{"compound": "α-cristobalite SiO2(101) slab bearing 4.9 single silanols (≡Si-OH) per square nanometer of surface", "system": "band of the O-H stretch of weakly hydrogen-bonded OH bonded to Si (the lower in wavenumber of 2 such; one mode per cell) at the reacting site after the step O-H* + MoOCl4 → O-MoOCl3* + HCl, cell area 1.6 nm²", "method": "r2SCAN+rVV10", "remark": "such values missed their lab check in r2SCAN+rVV10; the product may have lower forms", "band position (harmonic approximation) [1/cm]": 3672, "harmonic wavenumber with deuterium substituted for hydrogen [1/cm]": 2674}
{"compound": "gaseous CoF2Cl⁺", "system": "sextet, cation of: chlorodifluorocobalt", "method": "ωB97X-D3(BJ)", "remark": "a ground state's spin is unsure", "harmonic vibrational wavenumber (mode 1 of 6, in increasing order) [1/cm]": 80, "harmonic vibrational wavenumber (mode 2 of 6, in increasing order) [1/cm]": 89, "harmonic vibrational wavenumber (mode 3 of 6, in increasing order) [1/cm]": 136, "harmonic vibrational wavenumber (mode 4 of 6, in increasing order) [1/cm]": 266, "harmonic vibrational wavenumber (mode 5 of 6, in increasing order) [1/cm]": 726, "harmonic vibrational wavenumber (mode 6 of 6, in increasing order) [1/cm]": 874}
{"compound": "amorphous Si3N4 with 4.3 F and 4.3 NH per nm²", "system": "band of the Si-F stretch of F bonded to Si (the lower in wavenumber of 2 such; 4 modes per cell), cell area 1.2 nm²", "method": "GGA-PBEsol", "remark": "such values missed their lab check in r2SCAN+rVV10; one small patch, and a learned potential made the glass; less sure, as it couples to atoms that were held", "harmonic band position averaged over modes with intensities as weights [1/cm]": 846}
{"compound": "Si (001) (2×1 phase, H-capped elsewhere)", "system": "band of the bend of GeH bonded to Ge and two Si (the higher in wavenumber of 2 such; one mode per cell) at the reacting site after the step H2O(g) → OH* + H* (at the two atoms of one dimer (bare Ge and bare Ge)), cell area 2.4 nm²", "method": "r2SCAN+rVV10", "remark": "the product may have lower forms", "band position (harmonic approximation) [1/cm]": 573, "harmonic wavenumber with deuterium substituted for hydrogen [1/cm]": 408}
{"compound": "gaseous GeCl2Br⁺", "system": "singlet, cation of: bromodichlorogermyl radical", "method": "ωB97X-D3(BJ)", "harmonic vibrational wavenumber (mode 1 of 6, in increasing order) [1/cm]": 118, "harmonic vibrational wavenumber (mode 2 of 6, in increasing order) [1/cm]": 142, "harmonic vibrational wavenumber (mode 3 of 6, in increasing order) [1/cm]": 144, "harmonic vibrational wavenumber (mode 4 of 6, in increasing order) [1/cm]": 351, "harmonic vibrational wavenumber (mode 5 of 6, in increasing order) [1/cm]": 515, "harmonic vibrational wavenumber (mode 6 of 6, in increasing order) [1/cm]": 556}
{"compound": "gaseous CF2I", "system": "name: difluoroiodomethyl radical", "method": "ωB97X-D3(BJ)", "harmonic vibrational wavenumber (mode 1 of 6, in increasing order) [1/cm]": 273, "harmonic vibrational wavenumber (mode 2 of 6, in increasing order) [1/cm]": 288, "harmonic vibrational wavenumber (mode 3 of 6, in increasing order) [1/cm]": 544, "harmonic vibrational wavenumber (mode 4 of 6, in increasing order) [1/cm]": 642, "harmonic vibrational wavenumber (mode 5 of 6, in increasing order) [1/cm]": 1176, "harmonic vibrational wavenumber (mode 6 of 6, in increasing order) [1/cm]": 1221}
{"compound": "gaseous GaClBr⁻", "system": "singlet, anion of: bromochlorogallium", "method": "ωB97X-D3(BJ)", "harmonic vibrational wavenumber (mode 1 of 3, in increasing order) [1/cm]": 95, "harmonic vibrational wavenumber (mode 2 of 3, in increasing order) [1/cm]": 193, "harmonic vibrational wavenumber (mode 3 of 3, in increasing order) [1/cm]": 272}
{"compound": "c-indium oxide", "system": "Ga atom occupying an In lattice site paired with an interstitial H atom (Ga_In–H_i), charge +1, C1 symmetry, local vibrational mode: the 2nd highest of 4, a bend or wag of H across its bond to O", "method": "PBEsol at r2SCAN's lattice", "harmonic wavenumber ν̃ [1/cm]": 1002}
{"compound": "AlN(10-10) passivated with one NH2 group on every outermost Al and one H atom on every outermost N", "system": "band of the bend of NH bonded to three Al (2 modes per cell) at the reacting site after the step N-H* + Hf(NEtMe)4 → N-Hf(NEtMe)3* + HNEtMe, cell area 0.9 nm²", "method": "GGA-PBEsol", "remark": "the product may have lower forms", "harmonic band position averaged over modes with intensities as weights [1/cm]": 1008}
{"compound": "otherwise hydrogen-terminated Ge(110) surface", "system": "band of the torsion of SiH bonded to Ge (mixed with the bend of H bonded to Ge and Si; one mode per cell) at the reacting site after the step SiH3* → SiH* + H2(g) (at two bonded surface atoms (Ge-SiH3 and Ge-H)), cell area 1.4 nm²", "method": "r2SCAN+rVV10", "remark": "the product may have lower forms", "band position (harmonic approximation) [1/cm]": 447, "harmonic wavenumber with deuterium substituted for hydrogen [1/cm]": 336}
{"compound": "OH-functionalized 4H-SiC(0001) with one group per top-layer Si atom", "system": "band of the O-H stretch of hydrogen-bonded OH bonded to Si (one mode per cell) at the reacting site after the step O-H* + SiMe3(NMe2) → O-SiMe3* + HNMe2, cell area 1.0 nm²", "method": "GGA-PBEsol", "remark": "an idealized termination; the product may have lower forms", "band position (harmonic approximation) [1/cm]": 3563}
{"compound": "gaseous SeOBr⁺", "system": "singlet, cation of: bromooxoselenium", "method": "ωB97X-D3(BJ)", "harmonic vibrational wavenumber (mode 1 of 3, in increasing order) [1/cm]": 257, "harmonic vibrational wavenumber (mode 2 of 3, in increasing order) [1/cm]": 377, "harmonic vibrational wavenumber (mode 3 of 3, in increasing order) [1/cm]": 1110}
{"compound": "gallium nitride", "system": "P atom occupying a Ga lattice site (PGa), charge +2, C3v symmetry, local vibrational mode: the 2nd highest of 5, mainly a stretch of N-P, degenerate", "method": "HSE06 at r2SCAN's lattice", "harmonic wavenumber ν̃ [1/cm]": 812}
{"compound": "adsorbate-free Ru(0001)", "system": "band of the Mo-Cl stretch of Cl bonded to Mo (one mode per cell) at the reacting site after the step MoO2Cl2 → MoOCl2* + O*, cell area 1.0 nm²", "method": "GGA-PBEsol", "remark": "such values missed their lab check in r2SCAN+rVV10; the product may have lower forms", "band position (harmonic approximation) [1/cm]": 402}
{"compound": "gaseous AsO(OH)⁻", "system": "doublet, anion of: hydroxooxoarsenic", "method": "ωB97X-D3(BJ)", "harmonic vibrational wavenumber (mode 1 of 6, in increasing order) [1/cm]": 274, "harmonic vibrational wavenumber (mode 2 of 6, in increasing order) [1/cm]": 320, "harmonic vibrational wavenumber (mode 3 of 6, in increasing order) [1/cm]": 556, "harmonic vibrational wavenumber (mode 4 of 6, in increasing order) [1/cm]": 885, "harmonic vibrational wavenumber (mode 5 of 6, in increasing order) [1/cm]": 961, "harmonic vibrational wavenumber (mode 6 of 6, in increasing order) [1/cm]": 3820}
{"compound": "HfSiO4", "space_group": "I41/amd", "system": "interstitial H next to interstitial H, charge -2, C2 symmetry, local vibrational mode: the 3rd highest of 4, shared by the defect's H and H", "method": "HSE06 at r2SCAN's lattice", "harmonic wavenumber ν̃ [1/cm]": 1373}
{"compound": "gaseous CuCl(OH)⁺", "system": "triplet, cation of: chloro(hydroxo)copper", "method": "ωB97X-D3(BJ)", "remark": "a ground state's spin is unsure", "harmonic vibrational wavenumber (mode 1 of 6, in increasing order) [1/cm]": 73, "harmonic vibrational wavenumber (mode 2 of 6, in increasing order) [1/cm]": 125, "harmonic vibrational wavenumber (mode 3 of 6, in increasing order) [1/cm]": 331, "harmonic vibrational wavenumber (mode 4 of 6, in increasing order) [1/cm]": 420, "harmonic vibrational wavenumber (mode 5 of 6, in increasing order) [1/cm]": 531, "harmonic vibrational wavenumber (mode 6 of 6, in increasing order) [1/cm]": 3696}
{"compound": "adsorbate-free Al(111)", "system": "band of the Al-Cl stretch of Cl bonded to Al (one mode per cell) at the reacting site after the step MoOCl4 → MoOCl3* + Cl*, cell area 1.1 nm²", "method": "GGA-PBEsol", "remark": "such values missed their lab check in r2SCAN+rVV10; the product may have lower forms", "band position (harmonic approximation) [1/cm]": 408}
{"compound": "gaseous AsOF⁺", "system": "doublet, cation of: fluorooxoarsenic", "method": "ωB97X-D3(BJ)", "harmonic vibrational wavenumber (mode 1 of 3, in increasing order) [1/cm]": 251, "harmonic vibrational wavenumber (mode 2 of 3, in increasing order) [1/cm]": 784, "harmonic vibrational wavenumber (mode 3 of 3, in increasing order) [1/cm]": 829}
{"compound": "hydroxylated MgO(111), with 13.1 bridging OH per nm²", "system": "band of the Mg-O stretch of OH bonded to three Mg (2 modes per cell) at the reacting site after the step O-H* + MoO2Cl2 → O-MoO2Cl* + HCl, 0.9 nm² cell", "method": "rev-vdW-DF2", "remark": "such values missed their lab check in r2SCAN+rVV10; the product may have lower forms; less sure, as it couples to atoms that were held", "harmonic band position averaged over modes with intensities as weights [1/cm]": 470}
{"compound": "hydroxylated (-111)-oriented monoclinic HfO2 surface with 2.3 × 10¹⁴ terminal and 2.3 × 10¹⁴ bridging OH per cm²", "system": "band of the O-H stretch of OH bonded to Hf (one mode per cell) at the reacting site before the step O-H* + MoO2Cl2 → O-MoO2Cl* + HCl, cell area 1.3 nm²", "method": "r2SCAN+rVV10", "remark": "such values missed their lab check in r2SCAN+rVV10", "band position (harmonic approximation) [1/cm]": 3809, "Morse-corrected vibrational frequency [1/cm]": 3623, "harmonic wavenumber with deuterium substituted for hydrogen [1/cm]": 2772}
{"compound": "gaseous TaF2⁺", "system": "triplet, cation of: tantalum difluoride", "method": "ωB97X-D3(BJ)", "harmonic vibrational wavenumber (mode 1 of 3, in increasing order) [1/cm]": 151, "harmonic vibrational wavenumber (mode 2 of 3, in increasing order) [1/cm]": 759, "harmonic vibrational wavenumber (mode 3 of 3, in increasing order) [1/cm]": 779}
{"compound": "gaseous ZrClBr⁻", "system": "doublet, anion of: bromochlorozirconium", "method": "ωB97X-D3(BJ)", "remark": "a ground state's spin is unsure", "harmonic vibrational wavenumber (mode 1 of 4, in increasing order) [1/cm]": 37, "harmonic vibrational wavenumber (mode 2 of 4, in increasing order) [1/cm]": 40, "harmonic vibrational wavenumber (mode 3 of 4, in increasing order) [1/cm]": 224, "harmonic vibrational wavenumber (mode 4 of 4, in increasing order) [1/cm]": 340}
{"compound": "gaseous AsO2H⁻", "system": "doublet, anion of: hydridodioxoarsenic", "method": "ωB97X-D3(BJ)", "harmonic vibrational wavenumber (mode 1 of 6, in increasing order) [1/cm]": 312, "harmonic vibrational wavenumber (mode 2 of 6, in increasing order) [1/cm]": 632, "harmonic vibrational wavenumber (mode 3 of 6, in increasing order) [1/cm]": 794, "harmonic vibrational wavenumber (mode 4 of 6, in increasing order) [1/cm]": 866, "harmonic vibrational wavenumber (mode 5 of 6, in increasing order) [1/cm]": 904, "harmonic vibrational wavenumber (mode 6 of 6, in increasing order) [1/cm]": 1891}
{"compound": "gaseous ReH3⁺", "system": "quartet, cation of: rhenium trihydride", "method": "ωB97X-D3(BJ)", "harmonic vibrational wavenumber (mode 1 of 6, in increasing order) [1/cm]": 329, "harmonic vibrational wavenumber (mode 2 of 6, in increasing order) [1/cm]": 376, "harmonic vibrational wavenumber (mode 3 of 6, in increasing order) [1/cm]": 378, "harmonic vibrational wavenumber (mode 4 of 6, in increasing order) [1/cm]": 2226, "harmonic vibrational wavenumber (mode 5 of 6, in increasing order) [1/cm]": 2226, "harmonic vibrational wavenumber (mode 6 of 6, in increasing order) [1/cm]": 2252}
{"compound": "gaseous CaBr2⁺", "system": "doublet, cation of: calcium dibromide", "method": "ωB97X-D3(BJ)", "harmonic vibrational wavenumber (mode 1 of 3, in increasing order) [1/cm]": 152, "harmonic vibrational wavenumber (mode 2 of 3, in increasing order) [1/cm]": 216, "harmonic vibrational wavenumber (mode 3 of 3, in increasing order) [1/cm]": 324}
{"compound": "gaseous Ta(OH)⁻", "system": "quartet, anion of: hydroxotantalum", "method": "ωB97X-D3(BJ)", "harmonic vibrational wavenumber (mode 1 of 3, in increasing order) [1/cm]": 521, "harmonic vibrational wavenumber (mode 2 of 3, in increasing order) [1/cm]": 577, "harmonic vibrational wavenumber (mode 3 of 3, in increasing order) [1/cm]": 3771}
{"compound": "Si0.25Ge0.75(001) slab with 2×1 reconstruction and H passivation of the remaining surface sites", "system": "band of the rock of GeH3 bonded to Si (mixed with the motion of the slab's own bonds; 4 modes per cell) at the reacting site after the step Ge2H6(g) → GeH3* + GeH3* (at the two atoms of one dimer (bare Si and bare Si)), cell area 2.5 nm²", "method": "rev-vdW-DF2", "remark": "the product may have lower forms", "harmonic band position averaged over modes with intensities as weights [1/cm]": 449}
{"compound": "gaseous PbI2⁺", "system": "doublet, rearranged, cation of: lead diiodide", "method": "ωB97X-D3(BJ)", "harmonic vibrational wavenumber (mode 1 of 3, in increasing order) [1/cm]": 112, "harmonic vibrational wavenumber (mode 2 of 3, in increasing order) [1/cm]": 140, "harmonic vibrational wavenumber (mode 3 of 3, in increasing order) [1/cm]": 196}
{"compound": "zincblende Si0.5Ge0.5", "space_group": "F-43m", "system": "interstitial H atom paired with an interstitial H atom (H_i–H_i), an ordered alloy, charge 0, C2v symmetry, local vibrational mode: the highest of 4, mainly a stretch of H-H", "method": "PBEsol at r2SCAN's lattice", "harmonic mode frequency ω (64-site supercell, Brillouin zone sampled at one point) [1/cm]": 3533}
{"compound": "gaseous TaOBr2⁻", "system": "singlet, anion of: dibromooxotantalum", "method": "ωB97X-D3(BJ)", "harmonic vibrational wavenumber (mode 1 of 6, in increasing order) [1/cm]": 56, "harmonic vibrational wavenumber (mode 2 of 6, in increasing order) [1/cm]": 83, "harmonic vibrational wavenumber (mode 3 of 6, in increasing order) [1/cm]": 180, "harmonic vibrational wavenumber (mode 4 of 6, in increasing order) [1/cm]": 205, "harmonic vibrational wavenumber (mode 5 of 6, in increasing order) [1/cm]": 274, "harmonic vibrational wavenumber (mode 6 of 6, in increasing order) [1/cm]": 987}